Simulation summary

| compound | space group | functional | atomic volume [A^3/atom] |
|---|---|---|---|
| GaTaO4 | #109 | r2SCAN+D3(BJ)-ATM | 11 |